FeSbO₄ (space group Cmmm), neutral vacancy on the oxygen sublattice (V_O) (next to 2 Fe and 1 Sb), simulation box of 24 atoms by r2SCAN meta-GGA → total spin moment per cell 0.000 μB, maximum local spin moment 3.921 μB
ScInN2 (space group P3m1) by DFT (PBEsol) (remark: without LO-TO splitting) → maximum zone-center phonon frequency (no LO-TO splitting) 560 cm^-1
D022-TiGa₃, (100) face, t_film = 7.5 Å by RPBE → computed band gap 0.00 eV; vs lab value: bulk TiGa3 (tetragonal, I4/mmm): band gap = 0 eV (a metal, no gap)
Ba2YNbO6 (space group Fm-3m), (110) surface, 12.0 Å film by DFT (PBE) → surface energy 1.16 J m-2